{"formula": "TiV₂CN₂", "sg": "P3m1, trigonal", "xc": "GGA-PBEsol", "formation energy from the elements [eV per atom]": -0.98}
{"formula": "NaSbSe₃", "sg": "C2/m, monoclinic", "xc": "PET-OMat-S (machine-learned potential)", "formation energy from the elements [eV per atom]": -0.39}
{"formula": "CuIn₃N₂S₂", "sg": "P-4m2, tetragonal", "xc": "GGA-PBEsol", "formation energy from the elements [eV per atom]": -0.22}
{"formula": "Ba3CuAg2O6", "sg": "C2/m", "xc": "r²SCAN", "formation energy from the elements [eV per atom]": -1.69}
{"formula": "Nb₄GaGeC₂", "sg": "P-6m2, hexagonal", "xc": "rSCAN", "remark": "doubtful: it includes the strain energy of another functional's geometry", "formation energy from the elements [eV per atom]": -0.66}
{"formula": "WPt₃", "sg": "Pmmm, orthorhombic", "xc": "GGA-PBEsol", "formation energy from the elements [eV per atom]": -0.26}
{"formula": "VMo₅", "sg": "Cmmm, orthorhombic", "xc": "PET-OMat-S (machine-learned potential)", "formation energy from the elements [eV per atom]": -0.07}
{"formula": "YNi3Si2", "sg": "Cmmm", "xc": "HSE", "remark": "doubtful: it includes the strain energy of another functional's geometry", "formation energy from the elements [eV per atom]": -0.72}
{"formula": "MgTiCu2", "sg": "P4/mmm", "xc": "HSE", "remark": "doubtful: it includes the strain energy of another functional's geometry", "formation energy from the elements [eV per atom]": -0.06}
{"formula": "Hf₃Fe₂CoPt₆", "sg": "C2/m, monoclinic", "xc": "r²SCAN", "formation energy from the elements [eV per atom]": -0.81}
{"formula": "Ni₂Cu₃", "sg": "C2/m, monoclinic", "xc": "GGA-PBEsol", "formation energy from the elements [eV per atom]": 0.02}
{"formula": "Sr2AgP", "sg": "R-3m", "xc": "GGA-PBEsol", "formation energy from the elements [eV per atom]": -0.62}
{"formula": "Cu₂ZnSnS₂Te₂", "sg": "Fmm2, orthorhombic", "xc": "HSE", "formation energy from the elements [eV per atom]": -0.42}
{"formula": "LiAgIn₂Se₃S", "sg": "P1, triclinic", "xc": "DFT-LDA", "remark": "doubtful: it includes the strain energy of another functional's geometry", "formation energy from the elements [eV per atom]": -0.62}
{"formula": "MgBi₂S₆", "sg": "C2/m, monoclinic", "xc": "r²SCAN", "formation energy from the elements [eV per atom]": -0.48}
{"formula": "CaNiSi2", "sg": "P63/mmc", "xc": "MACE-MPA-0 (machine-learned potential)", "formation energy from the elements [eV per atom]": -0.56}